Calculated properties

Compound & Case & Functional & Remark & Result \\
\hline
the second transition state in the aqueous cleavage of the Si-O bond of Si(OH)3-OHf(OH)3 (a cluster model of a silicate of Hf) by HF2⁻ & 3 further explicit waters, etchant at 1 mol/L, associative path; at this point: Si-O breaks & ωB97M-V/SMD//B3LYP-D4 & - & Si-O Wiberg bond order (bond to the leaving group) 0.23; intrinsic atomic orbital charge on the central Si 1.93 e; intrinsic atomic orbital charge on the leaving O -0.84 e \\
first transition state in the aqueous cleavage of the Si-O bond of Si(CH3)2-O in the ring Si(CH3)2O(SiH2O)2 (a cluster model of a low-k organosilicate) by HF & 3 further explicit waters, etchant at 1 mol/L, associative path; at this point: Si-F forms and 2 H transfers & ωB97M-V/SMD//B3LYP-D4 & - & Si-O Wiberg bond order (bond to the leaving group) 0.48; intrinsic atomic orbital charge on the central Si 1.66 e; intrinsic atomic orbital charge on the leaving O -1.03 e; Si-F Wiberg bond order (forming bond) 0.35 \\
first intermediate in the aqueous cleavage of the Si-O bond of Si(NHSiH3)(OSiH3)(OH)-OSiH3 (a cluster model of silicon oxynitride) by HF2⁻ & 3 further explicit waters, etchant at 1 mol/L, associative path; at this point: adduct & ωB97M-V/SMD//B3LYP-D4 & - & Si-O Wiberg bond order (bond to the leaving group) 0.49; intrinsic atomic orbital charge on the central Si 1.85 e; intrinsic atomic orbital charge on the leaving O -1.01 e; Si-F Wiberg bond order (new bond) 0.47 \\
the sixth transition state in the aqueous cleavage of the Si-O bond of Si(NH2)2(OH)-OSiH3 (a cluster model of silicon oxynitride) by acid hydrolysis with H3O⁺ & 3 further explicit waters, etchant at 1 mol/L, associative path; at this point: Si-O breaks & ωB97M-V/SMD//B3LYP-D4 & - & Si-O Wiberg bond order (bond to the leaving group) 0.16; intrinsic atomic orbital charge on the central Si 1.83 e; intrinsic atomic orbital charge on the leaving O -0.88 e \\
second transition state for hydrolysis of the Si–O bond in the SiO$_2$ cluster model Si(OH)$_3$-OSi(OH)$_3$ in water & 4 further explicit waters, in pure water, associative path; at this point: Si-O breaks and H transfer & ωB97M-V/SMD//B3LYP-D4 & - & Si-O Wiberg bond order (bond to the leaving group) 0.37; intrinsic atomic orbital charge on the central Si 1.88 e; intrinsic atomic orbital charge on the leaving O -0.92 e \\
aqueous Si(NH2)2(OH)-OSiH3 & before any attack on the bond shown by the dash & ωB97M-V/SMD//B3LYP-D4 & - & Si-O Wiberg bond order (bond to the leaving group) 0.69; intrinsic atomic orbital charge on the central Si 1.85 e; intrinsic atomic orbital charge on the leaving O -1.02 e; HOMO energy -9.888 eV; LUMO energy (may be a diffuse state) 0.752 eV \\
intermediate in the aqueous cleavage of the Si-O bond of Si(C2H5)(OH)2-OSiH3 (a cluster model of a low-k film or a silane's monolayer) by H3PO4 & 3 further explicit waters, etchant at 1 mol/L, associative path; at this point: adduct & ωB97M-V/SMD//B3LYP-D4 & - & Si-O Wiberg bond order (bond to the leaving group) 0.70; intrinsic atomic orbital charge on the central Si 1.77 e; intrinsic atomic orbital charge on the leaving O -1.01 e \\
first intermediate in the aqueous cleavage of the Si-O bond of SiF3-OSi(OH)3 (a cluster model of SiO2) by water (helped by H2SO4) & 3 further explicit waters, etchant at 1 mol/L, its parts already together, associative path; at this point: adduct & ωB97M-V/SMD//B3LYP-D4 & - & Si-O Wiberg bond order (bond to the leaving group) 0.71; intrinsic atomic orbital charge on the central Si 2.06 e; intrinsic atomic orbital charge on the leaving O -1.02 e \\
second transition state in the aqueous cleavage of the Si-O bond of Si(OH)F2-OSiH3 (a cluster model of SiO2) by HF2⁻ with NH4⁺ & 3 further explicit waters, etchant at 1 mol/L, its parts already together, associative path; at this point: Si-F forms and 3 H transfers & ωB97M-V/SMD//B3LYP-D4 & - & Si-O Wiberg bond order (bond to the leaving group) 0.59; intrinsic atomic orbital charge on the central Si 1.96 e; intrinsic atomic orbital charge on the leaving O -1.02 e; Si-F Wiberg bond order (forming bond) 0.20 \\
second transition state in the aqueous cleavage of the Si-O bond of SiF2-O in the ring SiF2O(SiH2O)4 (a cluster model of SiO2) by H3PO4 & 3 further explicit waters, etchant at 1 mol/L, associative path; at this point: H transfer & ωB97M-V/SMD//B3LYP-D4 & - & Si-O Wiberg bond order (bond to the leaving group) 0.46; intrinsic atomic orbital charge on the central Si 1.97 e; intrinsic atomic orbital charge on the leaving O -0.91 e \\
first intermediate of Si–O bond scission in Si(OSiH$_3$)$_3$-OH (SiO$_2$ cluster model) by aqueous HF$_2$⁻ & 3 further explicit waters, etchant at 1 mol/L, associative path; at this point: adduct & ωB97M-V/SMD//B3LYP-D4 & - & Si-O Wiberg bond order (bond to the leaving group) 0.68; intrinsic atomic orbital charge on the central Si 1.89 e; intrinsic atomic orbital charge on the leaving O -0.87 e; Si-F Wiberg bond order (new bond) 0.45 \\
the third transition state in the aqueous cleavage of the Si-O bond of Si(OH)F2-OSi(OH)3 (a cluster model of SiO2) by water (helped by H3PO4) & 3 further explicit waters, etchant at 1 mol/L, associative path; at this point: H transfer & ωB97M-V/SMD//B3LYP-D4 & - & Si-O Wiberg bond order (bond to the leaving group) 0.43; intrinsic atomic orbital charge on the central Si 1.98 e; intrinsic atomic orbital charge on the leaving O -0.92 e \\
aqueous SiH(OH)2-OSiH3 & before any attack on the bond shown by the dash & ωB97M-V/SMD//B3LYP-D4 & - & Si-O Wiberg bond order (bond to the leaving group) 0.73; intrinsic atomic orbital charge on the central Si 1.71 e; intrinsic atomic orbital charge on the leaving O -1.02 e; HOMO energy -11.179 eV; LUMO energy (may be a diffuse state) 0.828 eV \\
first transition state in the aqueous cleavage of the Si-O bond of SiF3-OAs(OH)2 (a cluster model of arsenic-doped oxide) by OH⁻ & 3 further explicit waters, etchant at 1 mol/L, associative path; at this point: Si-O forms and H transfer & ωB97M-V/SMD//B3LYP-D4 & - & Si-O Wiberg bond order (bond to the leaving group) 0.88; intrinsic atomic orbital charge on the central Si 2.05 e; intrinsic atomic orbital charge on the leaving O -1.00 e; Si-O Wiberg bond order (forming bond) 0.13 \\
second intermediate in the aqueous cleavage of the Si-O bond of Si(OSiH3)(OH)2-OSiH3 (a cluster model of SiO2) by water (helped by F⁻) & 3 further explicit waters, etchant at 1 mol/L, associative path; at this point: adduct & ωB97M-V/SMD//B3LYP-D4 & - & Si-O Wiberg bond order (bond to the leaving group) 0.54; intrinsic atomic orbital charge on the central Si 1.86 e; intrinsic atomic orbital charge on the leaving O -1.02 e \\
second intermediate in the aqueous cleavage of the Si-O bond of Si(OH)3-OZr(OH)3 (a cluster model of a silicate of Zr) by OH⁻ & 3 further explicit waters, etchant at 1 mol/L, associative path; at this point: adduct & ωB97M-V/SMD//B3LYP-D4 & - & Si-O Wiberg bond order (bond to the leaving group) 0.44; intrinsic atomic orbital charge on the central Si 1.86 e; intrinsic atomic orbital charge on the leaving O -0.83 e \\
the fourth transition state in the aqueous cleavage of the Si-O bond of Si(OSiH3)F2-OSiH3 (a cluster model of SiO2) by acid hydrolysis with H3O⁺ & 3 further explicit waters, etchant at 1 mol/L, associative path; at this point: Si-O breaks & ωB97M-V/SMD//B3LYP-D4 & - & Si-O Wiberg bond order (bond to the leaving group) 0.21; intrinsic atomic orbital charge on the central Si 2.02 e; intrinsic atomic orbital charge on the leaving O -0.86 e \\
first intermediate in the aqueous cleavage of the Si-O bond of Si(OH)2-O in the ring Si(OH)2O(Si(OH)2O)3 (a cluster model of SiO2) by acid hydrolysis with H3O⁺ & 3 further explicit waters, etchant at 1 mol/L, associative path; at this point: adduct & ωB97M-V/SMD//B3LYP-D4 & - & Si-O Wiberg bond order (bond to the leaving group) 0.69; intrinsic atomic orbital charge on the central Si 1.90 e; intrinsic atomic orbital charge on the leaving O -1.02 e \\
second transition state in the aqueous cleavage of the Si-O bond of Si(CH3)2(CH2OC(O)(C(CH3)(=CH2)))-OCH3 by acid hydrolysis with H3O⁺ & 3 further explicit waters, etchant at 1 mol/L, associative path; at this point: Si-O breaks and H transfer & ωB97M-V/SMD//B3LYP-D4 & - & Si-O Wiberg bond order (bond to the leaving group) 0.13; intrinsic atomic orbital charge on the central Si 1.51 e; intrinsic atomic orbital charge on the leaving O -0.61 e \\
transition state in the aqueous cleavage of the Si-O bond of Si(CH3)3-OSiH3 (a cluster model of a low-k organosilicate) by HF with HCl & 3 further explicit waters, etchant at 1 mol/L, its parts already together, direct path with no adduct; at this point: Si-F forms, Si-O breaks and 3 H transfers & ωB97M-V/SMD//B3LYP-D4 & - & Si-O Wiberg bond order (bond to the leaving group) 0.42; intrinsic atomic orbital charge on the central Si 1.53 e; intrinsic atomic orbital charge on the leaving O -0.85 e; Si-F Wiberg bond order (forming bond) 0.20 \\
second intermediate in the aqueous cleavage of the Si-O bond of Si(OH)F2-OH by H3PO4 & 3 further explicit waters, etchant at 1 mol/L, associative path; at this point: adduct & ωB97M-V/SMD//B3LYP-D4 & - & Si-O Wiberg bond order (bond to the leaving group) 0.76; intrinsic atomic orbital charge on the central Si 1.99 e; intrinsic atomic orbital charge on the leaving O -0.91 e \\
second transition state in the aqueous cleavage of the Si-O bond of Si(OH)3-OH by H2PO4⁻ & 3 further explicit waters, etchant at 1 mol/L, associative path; at this point: Si-O breaks & ωB97M-V/SMD//B3LYP-D4 & - & Si-O Wiberg bond order (bond to the leaving group) 0.23; intrinsic atomic orbital charge on the central Si 1.90 e; intrinsic atomic orbital charge on the leaving O -0.73 e \\
TS1 (Si(OSiH$_3$)$_2$F-OSiH$_3$ + H$_3$PO$_4$, Si–O cleavage, SiO$_2$ cluster model, aq.) & 3 further explicit waters, etchant at 1 mol/L, associative path; at this point: Si-O forms & ωB97M-V/SMD//B3LYP-D4 & - & Si-O Wiberg bond order (bond to the leaving group) 0.76; intrinsic atomic orbital charge on the central Si 1.94 e; intrinsic atomic orbital charge on the leaving O -1.00 e; Si-O Wiberg bond order (forming bond) 0.21 \\
the first transition state in the aqueous cleavage of the Si-O bond of Si(CH3)(OH)2-OSiH3 (a cluster model of a low-k organosilicate) by water (helped by H3PO4) & 3 further explicit waters, etchant at 1 mol/L, associative path; at this point: Si-O forms & ωB97M-V/SMD//B3LYP-D4 & - & Si-O Wiberg bond order (bond to the leaving group) 0.60; intrinsic atomic orbital charge on the central Si 1.77 e; intrinsic atomic orbital charge on the leaving O -1.00 e; Si-O Wiberg bond order (forming bond) 0.22 \\
TS1 for Si-O hydrolysis of Si(OH)$_3$-OSiH$_3$ (SiO$_2$ cluster model) in water & 4 further explicit waters, in pure water, associative path; at this point: Si-O forms and 2 H transfers & ωB97M-V/SMD//B3LYP-D4 & - & Si-O Wiberg bond order (bond to the leaving group) 0.57; intrinsic atomic orbital charge on the central Si 1.86 e; intrinsic atomic orbital charge on the leaving O -1.04 e; Si-O Wiberg bond order (forming bond) 0.49 \\
fourth transition state in the aqueous cleavage of the Si-O bond of Si(OH)F2-OSiH3 (a cluster model of SiO2) by F⁻ with NH4⁺ & 3 further explicit waters, etchant at 1 mol/L, its parts already together, associative path; at this point: Si-O breaks & ωB97M-V/SMD//B3LYP-D4 & the vibrations don't confirm a saddle & Si-O Wiberg bond order (bond to the leaving group) 0.25; intrinsic atomic orbital charge on the central Si 1.94 e; intrinsic atomic orbital charge on the leaving O -0.85 e \\
third intermediate in the aqueous cleavage of the Si-O bond of Si(OH)F2-OSiH3 (a cluster model of SiO2) by HF2⁻ & 2 further explicit waters, etchant at 1 mol/L, associative path; at this point: adduct & ωB97M-V/SMD//B3LYP-D4 & - & Si-O Wiberg bond order (bond to the leaving group) 0.34; intrinsic atomic orbital charge on the central Si 1.98 e; intrinsic atomic orbital charge on the leaving O -0.84 e \\
the fourth transition state in the aqueous cleavage of the Si-O bond of SiF3-OSi(OH)3 (a cluster model of SiO2) by OH⁻ with N(CH3)4⁺ & 3 further explicit waters, etchant at 1 mol/L, its parts already together, associative path; at this point: Si-O breaks & ωB97M-V/SMD//B3LYP-D4 & the vibrations don't confirm a saddle & Si-O Wiberg bond order (bond to the leaving group) 0.12; intrinsic atomic orbital charge on the central Si 1.97 e; intrinsic atomic orbital charge on the leaving O -0.90 e \\
first transition state in the aqueous cleavage of the Si-O bond of Si(OH)2F-OH by F⁻ & 3 further explicit waters, etchant at 1 mol/L, associative path; at this point: Si-F forms & ωB97M-V/SMD//B3LYP-D4 & - & Si-O Wiberg bond order (bond to the leaving group) 0.75; intrinsic atomic orbital charge on the central Si 1.95 e; intrinsic atomic orbital charge on the leaving O -0.93 e; Si-F Wiberg bond order (forming bond) 0.22 \\
intermediate in the aqueous cleavage of the Si-O bond of Si(OH)2-O in the ring Si(OH)2O(Si(OH)2O) (a cluster model of strained SiO2) by HF2⁻ & 3 further explicit waters, etchant at 1 mol/L, associative path; at this point: adduct & ωB97M-V/SMD//B3LYP-D4 & - & Si-O Wiberg bond order (bond to the leaving group) 0.42; intrinsic atomic orbital charge on the central Si 1.93 e; intrinsic atomic orbital charge on the leaving O -0.99 e; Si-F Wiberg bond order (new bond) 0.53 \\
the second transition state in the aqueous cleavage of the Si-O bond of SiF2-O in the ring SiF2O(SiH2O) (a cluster model of strained SiO2) by acid hydrolysis with H3O⁺ & 3 further explicit waters, etchant at 1 mol/L, associative path; at this point: Si-O breaks and 2 H transfers & ωB97M-V/SMD//B3LYP-D4 & - & Si-O Wiberg bond order (bond to the leaving group) 0.45; intrinsic atomic orbital charge on the central Si 2.00 e; intrinsic atomic orbital charge on the leaving O -0.95 e \\
intermediate in the aqueous cleavage of the Si-O bond of SiH2(OH)-OSiH3 (a cluster model of hydrogen silsesquioxane) by water & 3 further explicit waters, in pure water, associative path; at this point: adduct & ωB97M-V/SMD//B3LYP-D4 & - & Si-O Wiberg bond order (bond to the leaving group) 0.44; intrinsic atomic orbital charge on the central Si 1.36 e; intrinsic atomic orbital charge on the leaving O -0.98 e \\